Simulation summary

The reaction TiCl4 → TiCl3* + Cl* (dissociative adsorption) on monolayer MoS2, with one top S in 16 missing (1.40 nm² slab cell) was studied in HSE06-D3(BJ)//r2SCAN+rVV10 (remark: not checked against measurements; its electronic state is in doubt), where its reaction energy ΔE, separated reactants → product equals -0.73 eV. the reaction AlH(CH3)2* → AlH(CH3)* + CH3* on Al-terminated Al3Ta(110) precovered with 8.6 CH3O per nm² (1.4 nm² cell) was studied in harmonic transition-state theory on r2SCAN+rVV10//rev-vdW-DF2 (remark: the same calculation in rev-vdW-DF2 missed its lab check on clean surfaces' barriers; the layer has a lower arrangement that the search missed; the surface itself rearranges; the layer rearranges into a higher form than its reference, and a lower one may exist; only an estimate, as no saddle converged), where its log10(reaction probability per collision from the gas) at 300 °C, site blocking by the layer ignored equals -12.3. Within ωB97M-V/C-PCM//B3LYP-D4, Si–O bond scission in Si(OH)3-OSiH3, a molecular model of SiO2, via acidic hydrolysis with H3O⁺ in water (4 additional explicit water molecules, 1 M etchant, associative mechanism) (remark: this method missed its lab check; probably too high, as the hydronium must stay beside the bond) is found to have an activation free energy at 25 °C (largest rise from the reactants or any earlier minimum) of 83.3 kJ mol⁻¹ and a log10(k_Eyring/s⁻¹) per bond at 25 °C with 1 mol/L etchant of -1.8. The reaction O-Hf(OiPr)3* → O-HfH(OiPr)2* + Me2C=O (β-hydride elimination; following O-H* + Hf(OiPr)4 → O-Hf(OiPr)3* + iPrOH; the grafted Hf is bonded to one O and one OH of the surface) on low-cristobalite SiO2(101) carrying 4.9 single (Q³) SiOH groups per 100 Å² (periodic cell with a 1.63 nm² cross section) was studied in transition-state theory on HSE06-D3(BJ)//r2SCAN+rVV10 (remark: not checked against measurements; the products lie above the transition state), where its common logarithm of the barrier-crossing rate coefficient in s⁻¹ at 100 °C equals -8.9, its common logarithm of the barrier-crossing rate coefficient in s⁻¹ at 200 °C equals -4.2, its common logarithm of the barrier-crossing rate coefficient in s⁻¹ at 300 °C equals -1.2 and its common logarithm of the barrier-crossing rate coefficient in s⁻¹ at 400 °C equals 1.0. Within r2SCAN with HSE06 band edges, Ca incorporated on the Ge sublattice (Ca_Ge) in zincblende Ge0.5Si0.5 (remark: not converged with the cell's size; unreliable, as a larger cell changes the relaxation energy greatly) is found to have a relaxation energy E_rel (hole capture, initial charge -2) of 0.26 eV. An ordered monolayer of the alkyne C12H5F17 (C-H* + R-C≡CH → C-CH=CHR*, R = 1H,1H,2H,2H-perfluorodecyl) on diamond(111), with one H on each top C atom (2.61 molecules per nm², 1 per cell) was studied in r2SCAN+rVV10 on rev-vdW-DF2 geometries (remark: this kind of calculation missed its lab check; such changes were mostly too negative), where its work function change upon coating (vacuum level shift, no band bending) equals 0.21 eV. Within rev-vdW-DF2, the reaction Al(C2H5)2F* → Al(C2H5)2* + F* on Al-terminated Ni2Al3(10-11) (remark: this method puts whole depositions too far uphill) is found to have a reaction energy relative to isolated adsorbed species, without coadsorbate interactions of 0.07 eV. Ca diffusion via vacancies in cubic RuAl [Pm-3m, cubic] (replacing ruthenium, with a ruthenium-site vacancy as its partner) was studied in PBEsol on r2SCAN geometries (remark: not checked against measurements; an upper bound; activation energies built on it missed their lab check), where its migration barrier in all three dimensions equals 2.33 eV and its E_saddle,max (solute hops) − E_min (solute–vacancy pair) equals 0.84 eV. The reaction Si-OH + H2S → Si-SH + H2O of one molecule with one Si-OH bond in a-SiO2 with OH:Si = 1:6 (Si36O75H6 cell) (at one typical 1.61 Å bond of the attacked SiO4 unit, leaving O attached to 1 H and 1 Si, its other bond at 117° to this one) was studied in PBE0-D3(BJ) on r2SCAN+rVV10 geometries (remark: not checked against measurements; the glass is a bond-switching model), where its energy of the pre-reaction complex relative to the gas-phase molecule and the bare glass equals -0.27 eV. A Ti–Li defect pair (Ti_Ga–Li_Ga) in β-Ga2O3 [C2/m, monoclinic] (charge 0, spin 1/2, on the Ga site with 4 O at a mean 1.84 Å and the Ga site with 6 O at a mean 2.00 Å, about C1 symmetry, nucleus: O with 3 Ga at 1.85 to 2.00 Å, 2.51 Å from the atom with the most spin) was studied in HSE06 hybrid DFT, where its ¹⁷O HFC principal value A_ii (lowest in magnitude) equals -9.81 MHz, its principal component of A(¹⁷O) with the second-largest magnitude equals -9.89 MHz, its largest-magnitude principal value of the ¹⁷O hyperfine tensor equals -76.2 MHz and its core contribution to the ¹⁷O Fermi contact term equals 18.7 MHz. The etch reaction ZrF4(s) + 2 Htfac(g) → ZrF2(tfac)2(g) + 2 HF(g) (tfac = trifluoroacetylacetonate) of crystalline ZrF4 [C2/c] was studied in rev-vdW-DF2//r2SCAN+rVV10 (remark: only r2SCAN+rVV10 has a lab check's verdict), where its net reaction energy per atom removed equals 1.68 eV. An F atom (in F2N; bonded to N; one of 2 alike) of reacted NF3 (split into F2N (on As) and F (on Ga and In)) on bare In0.5Ga0.5As(110) (coverage 0.69 per nm²) was studied in PBEsol ΔSCF on r2SCAN+rVV10 geometries (remark: its lab check passed, but had no case like this; the alloy is an ordered stand-in; other products may be lower; less sure, as electrons probably drifted into a level that the hole pulls down), where its BE(F 1s) relative to E_vac of the surface prior to adsorption (single-line experimental calibration) equals 690.46 eV. A vacancy–Si defect pair (V_O–Si_Hf) in ordered Hf0.5Zr0.5O2 [Pc, monoclinic] (at an O site coordinated by 2 Hf and 1 Zr (mean distance 2.11 Å), magnetic moment 1 μB in charge state -1 and 0 μB in charge state -2) was studied in DD-r2SCAN (remark: it has rearranged away from the named sites; a lower electronic state was found; such values missed their lab check), where its ΔE_rel at q = -1, initial geometry q = -2 equals 1.03 eV, its Huang–Rhys factor S for relaxation in charge state -1 from the geometry of charge state -2 equals 38, its effective phonon energy ħΩ in charge state -1, along the -1/-2 configuration coordinate equals 22 meV, its ΔE_rel at q = -2, initial geometry q = -1 equals 0.94 eV, its Huang–Rhys factor S for relaxation in charge state -2 from the geometry of charge state -1 equals 25 and its effective phonon energy ħΩ in charge state -2, along the -1/-2 configuration coordinate equals 30 meV. An In atom (neighbours O at 2.08, 2.13, 2.18 and 2.29 Å; H at 1.81 Å; nearest metal In at 3.09 Å; 1.81 Å from the defect) at an O vacancy holding one H (charge +1; as H on metal; the missing O was bonded to 3 In and 1 Zn; nearest metals In at 2.0 Å, In at 2.3 Å, Zn at 2.6 Å, In at 2.7 Å and In at 3.6 Å) in a-In-Zn-O (cation ratio In:Zn = 1:3) was studied in HSE06 on r2SCAN geometries (remark: such values missed their lab check, which had only other elements; a learned potential made the glass; the sign means little, as η is near 1), where its ¹¹⁵In C_Q equals -204 MHz and its electric-field-gradient (EFG) asymmetry η equals 0.90. The band of the antisymmetric C-H stretch of CH3 bonded to N (the highest in wavenumber of 3 such; 5 modes per cell) at the reacting site after the step N-H* + Hf(NMe2)4 → N-Hf(NMe2)3* + HNMe2 on β-Si3N4(10-10) with 4.5 NH2 and 4.5 NH per nm² (1.3 nm² cell) was studied in r2SCAN+rVV10 (remark: such values missed their lab check in r2SCAN+rVV10; the product may have lower forms), where its harmonic wavenumber of the lowest mode in the band equals 3036 cm-1, its harmonic vibrational frequency of the band's highest mode equals 3067 cm-1, its harmonic IR band position for out-of-plane polarization equals 3042 cm-1 and its harmonic wavenumber for an electric field parallel to the surface equals 3051 cm-1. Within rev-vdW-DF2, the reaction CHCHCCHCHCC* → CHCHCCHCH* + C2* on Al-terminated NiAl(100) (remark: this method missed its lab check) is found to have a forward activation barrier from the adsorbed reactant of 1.17 eV. Within HSE06 on r2SCAN geometries, Cr on Si's site at the Frank partial of interstitial type in Si [Fd-3m] (Burgers vector 1/3⟨111⟩, line along ⟨110⟩, fault plane (111), core structure: 5/7 ring, with every atom fourfold, one defect per 15.4 Å of line) (remark: the same calculation in r2SCAN missed its lab check) is found to have a defect–dislocation interaction energy at defect charge q = 0, with attraction counted as positive of 1.72 eV and a defect–dislocation interaction energy at defect charge q = -1, with attraction counted as positive of 1.94 eV. Within r2SCAN meta-GGA, F trapped at a vacancy of Al in Ti2AlC [P63/mmc] (F next to 3 Ti, including the vacancy's formation, F taken from HF with release of H2, removed Al referred to the pure element) (remark: not checked against measurements) is found to have a solution energy E_sol excluding zero-point energy of 0.88 eV and a solution energy E_sol including zero-point energy of 0.82 eV. R3m InGaZnO4 with 11.1% of the Zn atoms replaced by V (1.4×10²¹ cm⁻³) (gallium and zinc occupying different crystal layers, neutral dopant superlattice, r2SCAN cell parameters of the undoped host, SOC excluded) was studied in r2SCAN meta-GGA (remark: the same calculation in HSE06 missed its lab check), where its Fermi energy measured from the top of the valence band equals 3.235 eV, its blue shift of the absorption edge equals 1.494 eV, its m*_e,opt equals 0.475 m_e and its bare plasma energy equals 1.99 eV. Within DFT (PBEsol), in-plane Pt diffusion at the Rh(111)/TiN(111) coincidence interface (Ti-terminated TiN) (16:13 lattice match, 13.9° rotation, strains of -0.4% and -0.4% in TiN) (remark: the same calculation in r2SCAN missed its lab check; an idealized interface) is found to have an energy penalty for substitutional occupancy by Pt relative to its most stable state there of 0.00 eV. Within LC-ωPBE-D3(BJ)/SMD//B3LYP-D4, the NH3-facilitated splitting of the Si–N linkage of Si(NH2)F2-N(SiH3)2 (a molecular model of silicon nitride) by water in aqueous media (microsolvated by 3 extra waters, 1 mol/L etchant, associative route, not the most favorable path found) (remark: this method missed its lab check; ωB97M-V's Si-N barriers are far below those from measured etch rates) is found to have an activation free energy at 25 °C (largest rise from the reactants or any earlier minimum) of 39.4 kJ mol⁻¹. the reaction SiH4* → SiH3* + H* on Si-terminated MnP-type RhSi(011) (axes b < a < c) precovered with 4.4 CH2CHCH2 per nm² (simulation cell of 1.58 nm² in the surface plane) was studied in rev-vdW-DF2 (remark: this method missed its lab check on clean surfaces' barriers; the saddle has no imaginary mode on a rigid slab; the saddle is mainly another motion than the bond's breaking; it binds differently on the clean surface), where its TS energy shift, covered minus clean surface, gas-referenced equals 0.86 eV. polar orthorhombic (Pca21) HfO2 with La on 6.25% of the cation sites and H on 3.12% of the anion sites (stress-free, one quasi-random Hf30La2O62H2 cell, uniform polarization reversal with the polar and spacer layers swapping roles) was studied in r2SCAN+rVV10, where its transition-state volume per cation equals 35.67 Å^3 and its computed band gap E_g (at the transition state) equals 4.98 eV. Within CCSD(T)//ωB97X-D3(BJ), the gas-phase dissociation GeH(OMe)3 → GeH(OMe)2 + OCH3 (remark: not checked against measurements) is found to have a D_0 of 4.06 eV. a single Cr adatom at a close-packed step of Rh(100) was studied in transition-state theory on RPBE with PBEsol's prefactor (remark: the same calculation in r2SCAN+rVV10 missed its lab check on barriers; functionals disagree on its spin), where its terrace hopping rate per path at 25 °C equals 28 s⁻¹, its terrace hopping rate per path at 100 °C equals 5100 s⁻¹, its terrace hopping rate per path at 250 °C equals 1.9e+06 s⁻¹ and its terrace hopping rate per path at 400 °C equals 5.1e+07 s⁻¹. Mo vacancy diffusion in cubic Mo3Al [Pm-3n, cubic] (native-atom diffusion, not impurity diffusion) was studied in RPBE on r2SCAN geometries (remark: not checked against measurements; an upper bound; activation energies built on it missed their lab check), where its migration barrier in all three dimensions equals 3.25 eV. Within LAK on r2SCAN geometries, an O atom (bonded to 1 In, 1 Ga and 2 Zn; 3.05 Å from the defect) at an O vacancy with one H 3.0 Å away (charge -1; as H on metal; the missing O was bonded to 1 Ga and 2 Zn; the metals nearest to the vacant site are Ga at 1.6 Å, Zn at 1.7 Å, Zn at 2.0 Å, Zn at 3.0 Å and Zn at 3.2 Å) in amorphous In-Ga-Zn oxide (In:Ga:Zn = 5:1:3) (remark: such values missed their lab check; a learned potential made the glass; it may ionize in a larger cell; metals trap two of the electrons, and in HSE06 such forms are almost never as stable as charge +1) is found to have a ¹⁷O quadrupole coupling constant (C_Q) of 2.11 MHz. a free-standing (-111) film of 6 cation layers cut from monoclinic (P21/c) ZrO2 (bare, doped with 1 Al for Zr and 1 F for O per 44 Å² cell, dopants in the middle layers) was studied in r2SCAN+rVV10 (remark: not checked against measurements; the k-mesh can miss a band edge), where its E_vac − E_VBM at the surface with the higher E_vac equals 6.87 eV, its ionization energy of the surface with the lower vacuum level equals 6.83 eV, its electron affinity referenced to the higher of the slab's two vacuum levels equals 2.90 eV, its electron affinity χ at the face with the lower vacuum level equals 2.86 eV and its computed band gap E_g (counting any surface states) equals 3.97 eV. Within LC-ωPBE-D3(BJ)/SMD//B3LYP-D4, the aqueous cleavage of the Si-O bond of Si(OH)3-OC(O)CH3 (a cluster model of deposited SiO2) by water (helped by H3PO4) (3 additional explicit water molecules, 1 M etchant, associative mechanism) (remark: this method missed its lab check; the change with temperature is unreliable) is found to have a log10(k_Eyring/s⁻¹) per bond at 80 °C with 1 mol/L etchant of 4.0 and a log10(k_Eyring/s⁻¹) per bond at 160 °C with 1 mol/L etchant of 3.5. the gas-phase protonolysis TS for Zn(C2H5)2 + H2O2 → Zn(C2H5)(OOH) + C2H6 (singlet-state reaction) was studied in ωB97X-D3(BJ), where its breaking Zn–C bond length equals 2.18 Å, its Mayer bond order of the breaking Zn–C bond equals 0.51, its breaking H–O bond length equals 1.28 Å, its Mayer bond order of the breaking H–O bond equals 0.39, its length of the forming Zn–O bond equals 2.18 Å and its Mayer bond order of the forming Zn-O bond equals 0.46. Within r2SCAN meta-GGA, a Ge dangling bond (backed by two Si and one Ge) with added OH near the interface of SiO2 on relaxed Si0.5Ge0.5(001) (located in Si0.5Ge0.5, interface 1 at a distance of 1.4 Å) (remark: one site in one model; shallow levels aren't counted; a lower structure may be missing; its depth differs with its charge) is found to have a q (E_VBM ≤ E_F ≤ E_CBM, Si0.5Ge0.5) of 0.00 e. A C–C defect pair (C_N–C_B) in h-BN (at the measured lattice, charge +1, spin 1/2, about C2v symmetry, nucleus: N with 3 B at 1.43 to 1.46 Å, 4.28 Å from the atom with the most spin) was studied in HSE06 hybrid DFT, where its isotropic hyperfine parameter A_iso of ¹⁴N equals 1.19 MHz, its axial part b of the ¹⁴N hyperfine interaction (A∥ = a_iso + 2b) equals 1.38 MHz, its C_Q(¹⁴N) equals 0.21 MHz, its EFG asymmetry (V_xx − V_yy)/V_zz equals 0.28, its N↑ − N↓ in the atom's Voronoi cell equals 0.026 electrons and its local s-channel spin population (PAW-sphere projection) equals 0.001 electrons.